Relaxed structures from a DFT study of S on C's site next to interstitial H in C (Fd-3m)

They can include metastable forms, forms that only their symmetry keeps from distorting, and reference structures, such as a clean host or a free molecule. Many lattices were held, and may come from another functional. Learned potentials proposed many of the starting structures, and made any amorphous part.

A supercell with the defect (215 C, 1 H and 1 S atoms, charge -1), relaxed in r2SCAN:
217
Lattice="0 0 10.6793 0 -10.6793 0 10.6793 0 0" pbc="T T T"
C 4.065 -6.878 0.23
C 0.44 -10.241 0.441
C 4.008 -10.247 0.433
C 7.574 -10.245 0.442
C 2.224 -8.478 0.426
C 5.814 -8.498 0.417
C 9.343 -8.458 0.441
C 0.442 -6.676 0.443
C 7.564 -6.677 0.438
C 9.343 -4.895 0.445
C 2.167 -4.839 0.385
C 7.562 -3.117 0.45
C 2.224 -1.335 0.447
C 5.788 -1.336 0.447
C 9.344 -1.337 0.446
C 5.758 -4.913 0.464
C 0.441 -3.106 0.451
C 4.003 -3.112 0.463
C 3.112 -9.356 1.321
C 6.688 -9.361 1.324
C 10.225 -9.354 1.332
C 1.311 -7.585 1.335
C 4.919 -7.636 1.26
C 8.453 -7.564 1.33
S 3.354 -5.775 1.33
C 6.675 -5.783 1.335
C 10.235 -5.784 1.334
C 1.328 -3.997 1.336
C 8.454 -4.002 1.338
C 3.113 -2.214 1.345
C 6.688 -2.21 1.345
C 10.231 -2.22 1.337
C 1.331 -0.447 1.335
C 4.897 -0.445 1.333
C 8.461 -0.445 1.334
C 4.912 -3.953 1.383
H 4.024 -6.547 2.102
C 2.221 -10.238 2.222
C 5.789 -10.234 2.22
C 9.341 -10.236 2.221
C 0.43 -8.469 2.217
C 4 -8.473 2.197
C 7.564 -8.453 2.218
C 5.798 -6.655 2.208
C 9.341 -6.674 2.223
C 0.443 -4.894 2.224
C 7.564 -4.888 2.227
C 2.224 -3.087 2.244
C 5.817 -3.069 2.246
C 9.345 -3.111 2.226
C 0.441 -1.329 2.227
C 4.007 -1.326 2.232
C 7.574 -1.326 2.226
C 2.111 -6.755 2.299
C 4.068 -4.682 2.432
C 1.33 -9.349 3.114
C 4.892 -9.342 3.105
C 8.453 -9.341 3.111
C 3.088 -7.581 3.129
C 6.671 -7.554 3.105
C 10.228 -7.564 3.114
C 1.313 -5.785 3.133
C 8.453 -5.78 3.114
C 6.689 -3.983 3.128
C 10.235 -4.001 3.116
C 1.33 -2.211 3.122
C 4.903 -2.195 3.137
C 8.46 -2.218 3.118
C 3.113 -0.439 3.117
C 6.679 -0.437 3.116
C 10.232 -0.441 3.115
C 4.921 -5.71 3.188
C 3.117 -3.913 3.207
C 0.442 -10.233 4.004
C 4.005 -10.229 4.004
C 7.565 -10.227 4.002
C 2.221 -8.467 4.016
C 9.341 -8.452 4.001
C 5.779 -8.445 3.995
C 0.431 -6.668 4.018
C 7.564 -6.667 4.003
C 4 -6.647 4.022
C 2.225 -4.877 4.027
C 5.816 -4.866 4.048
C 9.344 -4.891 4.007
C 0.444 -3.111 4.009
C 7.574 -3.104 4.012
C 2.224 -1.322 4.014
C 5.79 -1.319 4.013
C 9.347 -1.33 4.006
C 4.004 -3.05 4.063
C 3.113 -9.349 4.898
C 6.673 -9.338 4.888
C 10.232 -9.342 4.891
C 1.33 -7.564 4.898
C 4.892 -7.555 4.892
C 8.453 -7.561 4.891
C 3.113 -5.771 4.906
C 6.689 -5.773 4.911
C 10.226 -5.782 4.902
C 1.33 -3.998 4.907
C 4.904 -3.976 4.927
C 8.46 -3.999 4.901
C 3.117 -2.191 4.928
C 6.679 -2.216 4.902
C 10.234 -2.221 4.898
C 1.332 -0.44 4.897
C 4.897 -0.434 4.899
C 8.455 -0.44 4.894
C 2.225 -10.236 5.786
C 5.787 -10.23 5.78
C 9.345 -10.233 5.782
C 0.442 -8.454 5.782
C 4.005 -8.454 5.778
C 7.565 -8.452 5.777
C 2.222 -6.673 5.787
C 5.789 -6.67 5.784
C 9.341 -6.673 5.784
C 0.44 -4.891 5.79
C 4.008 -4.883 5.797
C 7.575 -4.892 5.795
C 2.225 -3.105 5.797
C 5.792 -3.102 5.803
C 9.347 -3.113 5.789
C 0.445 -1.333 5.786
C 4.005 -1.319 5.8
C 7.568 -1.331 5.787
C 1.332 -9.347 6.668
C 4.897 -9.349 6.664
C 8.455 -9.345 6.67
C 3.113 -7.567 6.667
C 6.679 -7.566 6.666
C 10.231 -7.565 6.67
C 1.332 -5.784 6.676
C 4.897 -5.783 6.675
C 8.46 -5.783 6.675
C 3.115 -4 6.683
C 6.679 -4.001 6.683
C 10.232 -4.003 6.679
C 1.333 -2.223 6.68
C 4.898 -2.219 6.685
C 8.455 -2.224 6.678
C 3.115 -0.445 6.674
C 6.676 -0.445 6.674
C 10.234 -0.445 6.674
C 4.005 -10.25 7.548
C 5.79 -8.464 7.548
C 0.445 -10.237 7.562
C 7.567 -10.238 7.56
C 2.223 -8.464 7.55
C 9.346 -8.457 7.559
C 0.44 -6.678 7.558
C 4.007 -6.682 7.554
C 7.574 -6.676 7.555
C 2.224 -4.897 7.564
C 5.788 -4.897 7.565
C 9.344 -4.896 7.566
C 0.445 -3.116 7.568
C 4.006 -3.115 7.57
C 7.567 -3.116 7.571
C 2.225 -1.335 7.564
C 5.787 -1.338 7.567
C 9.346 -1.337 7.566
C 3.117 -9.377 8.421
C 6.679 -9.352 8.445
C 1.329 -7.572 8.439
C 4.902 -7.586 8.425
C 8.459 -7.568 8.447
C 3.113 -5.795 8.443
C 6.688 -5.794 8.44
C 10.231 -5.786 8.449
C 4.898 -0.456 8.448
C 10.234 -9.348 8.45
C 1.335 -4.005 8.453
C 4.893 -4.012 8.458
C 8.454 -4.007 8.46
C 3.113 -2.223 8.452
C 6.675 -2.23 8.46
C 10.234 -2.228 8.457
C 1.333 -0.451 8.452
C 8.455 -0.449 8.454
C 5.791 -10.253 9.331
C 2.224 -10.247 9.334
C 9.346 -10.239 9.341
C 0.443 -8.46 9.339
C 4.003 -8.514 9.28
C 7.573 -8.462 9.333
C 2.222 -6.695 9.315
C 5.813 -6.695 9.301
C 9.345 -6.677 9.34
C 0.44 -4.901 9.334
C 4.003 -4.913 9.34
C 7.562 -4.9 9.346
C 2.228 -3.104 9.332
C 9.344 -3.118 9.347
C 0.444 -1.339 9.345
C 4.005 -1.341 9.344
C 7.566 -1.342 9.346
C 5.782 -3.123 9.353
C 3.115 -7.656 10.144
C 1.329 -9.357 10.227
C 4.903 -9.376 10.206
C 8.459 -9.35 10.229
C 6.688 -7.577 10.214
C 10.234 -7.567 10.23
C 1.327 -5.788 10.225
C 4.911 -5.832 10.183
C 8.453 -5.787 10.232
C 3.117 -4.001 10.229
C 6.666 -4.011 10.242
C 10.234 -4.006 10.235
C 1.336 -2.224 10.235
C 4.893 -2.229 10.242
C 8.454 -2.23 10.237
C 3.115 -0.454 10.229
C 6.679 -0.453 10.231
C 10.233 -0.45 10.233
